Computed values

[PBEsol on HSE06 geometries] monoclinic gallium oxide, (C_O–Zn_Ga) defect complex, charge 0, spin 1/2, on the Ga site with 4 O at a mean 1.84 Å and the O site with 3 Ga at a mean 1.87 Å, about C1 symmetry, nucleus: Ga with 4 O at 1.92 to 2.18 Å and 1 C at 2.00 Å, 2.0 Å from the atom with the most spin: nuclear quadrupole coupling constant (NQCC) of gallium-69 = -39.7 MHz, integrated spin magnetization in the atom's Voronoi volume = 0.005 electrons
[hybrid DFT (HSE06)] gallium nitride, (Mn_Ga–Vac_N) defect complex, charge +3, spin 2, about Cs symmetry, nucleus: Ga with 4 N at 1.92 to 1.95 Å, 3.26 Å from the atom with the most spin, mean of 2 alike: nuclear quadrupole coupling constant (NQCC) of gallium-69 = -9.62 MHz, asymmetry parameter of the electric-field-gradient (EFG) tensor = 0.55, integrated spin magnetization in the atom's Voronoi volume = 0.013 electrons, s contribution to the site's PAW-sphere spin magnetisation = 0.004 electrons, local p-channel spin population (PAW-sphere projection) = 0.007 electrons, Nd↑ − Nd↓ in the atom's PAW sphere = 0.003 electrons